DFT results

Q: What does r2SCAN+rVV10 give for the reaction Zn-O + NH3 → Zn-NH2 + H-O of one molecule with one Zn-O bond in non-crystalline Zn$_{2}$SiO$_{4}$ (at one 2.01 Å bond picked for a low transition state and for a low product, with the attacked Zn bonded to 4 O, and the leaving O to 1 Si and 2 Zn at angles of 94° and 143° to the bond, in the product) (remark: a learned potential made the glass; other bonds change too)?
A: The Zn(attacked)–O(leaving) distance is 2.98 Å, the d(Zn–N) between the attacked atom and the N from the molecule is 1.90 Å, the r(N_mol···H_transferred) is 3.40 Å and the distance between the leaving O and the transferred H is 0.99 Å.